* Co2Ga3 (space group P-3m1), +2% uniaxial strain along [0001], other dimensions held: vdW-DF-cx density of states within about 0.2 eV of the Fermi level 0.848 states/eV per atom
* ScBi2Sb (space group Cmc21): BEEF-vdW density of states within about 0.2 eV of the Fermi level 0.553 states/eV per atom
* Mo8Cr (space group I4/mmm), +1% biaxial strain in the (001) plane: HSE06 density of states within about 0.2 eV of the Fermi level 0.451 states/eV per atom
* beta′-TaRu, +0.75% uniaxial strain along [001]: PBEsol density of states within about 0.2 eV of the Fermi level 0.996 states/eV per atom, mean Fermi velocity 4.989 10⁵ m/s, energy relative to the unstrained cell 0.393 meV/atom, uniaxial stress, positive in tension 1.676 GPa
* Ag2Al3 (space group I4/mmm), on the lattice of Cu2Al3: HLE17 density of states within about 0.2 eV of the Fermi level 0.361 states/eV per atom
* Ca2Pd3Ga (space group R-3m): PBEsol density of states within about 0.2 eV of the Fermi level 0.397 states/eV per atom, shear modulus (Hill average) 39.27 GPa, Young's modulus (Hill average) 104.0 GPa, elastic constant C11 169.2 GPa, elastic constant C12 58.83 GPa, elastic constant C13 63.55 GPa
* BaPdBN (space group P4/nmm): r2SCAN density of states within about 0.2 eV of the Fermi level 0.142 states/eV per atom
* Ti3AlTe6 (space group R-3): r2SCAN+rVV10 density of states within about 0.2 eV of the Fermi level 0.836 states/eV per atom
* Pb2Hg2SeTe3 (space group Pmm2): revTPSS density of states within about 0.2 eV of the Fermi level 0.335 states/eV per atom
* ScIrCoGe (space group F-43m): v2-sregTM density of states within about 0.2 eV of the Fermi level 0.308 states/eV per atom, mean Fermi velocity 4.877 10⁵ m/s, spin polarisation near the Fermi level 86.22 %, largest spin moment on one atom 1.152 μB
* TaWMo2C4 (space group P3m1), at 3 GPa: r2SCAN density of states within about 0.2 eV of the Fermi level 0.323 states/eV per atom
* In4GaAs3Bi2 (space group Imm2): r2SCAN density of states within about 0.2 eV of the Fermi level 0.441 states/eV per atom
* CuGeAsSe (space group R3m): r2SCAN density of states within about 0.2 eV of the Fermi level 0.133 states/eV per atom
* PuZn2 (space group Fd-3m): HSE12 density of states within about 0.2 eV of the Fermi level 0.974 states/eV per atom, spin polarisation near the Fermi level 49.98 %, largest spin moment on one atom 5.220 μB
* ordered Sr0.5Ca0.5PdAl2Si (space group C2): HSE03+SOC density of states within about 0.2 eV of the Fermi level 0.242 states/eV per atom
* CoNi2Cu2Al5 (space group P4mm): HSE06 density of states within about 0.2 eV of the Fermi level 0.195 states/eV per atom, spin polarisation near the Fermi level -7.25 %, shear modulus (Hill average) 82.79 GPa, Young's modulus (Hill average) 208.3 GPa, elastic constant C11 210.5 GPa, elastic constant C12 118.8 GPa
* Pt2Ni3 (space group Immm): r2SCAN density of states within about 0.2 eV of the Fermi level 1.056 states/eV per atom, spin polarisation near the Fermi level -67.13 %, largest spin moment on one atom 0.839 μB
* Ca2LaPt2PdSn3 (space group Amm2): PBEsol density of states within about 0.2 eV of the Fermi level 0.507 states/eV per atom, shear modulus (Hill average) 40.22 GPa, Young's modulus (Hill average) 105.0 GPa, Poisson's ratio (Hill average) 0.306, longitudinal speed of sound in a polycrystal 4.012 km/s, transverse speed of sound in a polycrystal 2.121 km/s
* ordered In0.75Ga0.25P0.5Sb0.5 (space group Pm): WC density of states within about 0.2 eV of the Fermi level 0.097 states/eV per atom
* W2FeB2 (space group P4/mbm), +0.5% uniaxial strain along [001]: LDA density of states within about 0.2 eV of the Fermi level 0.578 states/eV per atom, spin polarisation near the Fermi level -48.71 %, largest spin moment on one atom 1.267 μB, energy relative to the unstrained cell 0.374 meV/atom, uniaxial stress, positive in tension 1.454 GPa
* BaCaIrZn6 (space group P3m1): BLYP density of states within about 0.2 eV of the Fermi level 0.433 states/eV per atom
* Sc2Pt2Al (space group Immm), on the lattice of Sc2Co2Al: HSE06 density of states within about 0.2 eV of the Fermi level 0.489 states/eV per atom
* ZrAu3S4 (space group P-43m): HSE06 density of states within about 0.2 eV of the Fermi level 0.713 states/eV per atom
* Y2Mn2Ga2B (space group C2/m), -1% biaxial strain in the (100) plane: AM05 density of states within about 0.2 eV of the Fermi level 0.605 states/eV per atom